Simulation summary

compound & space group & system & theory & density of states within about 0.4 eV of the Fermi level [states/eV per atom] \\
\hline
TaSn₃S₄Se₄ & Pm & substitutional chlorine impurity at the selenium site (site 1 of 3), 1 out of 8 & rVV10 & 0.293 \\
YCd₇Se₈ & P4/mmm & distant dopant pair & HSE12s & 0.122 \\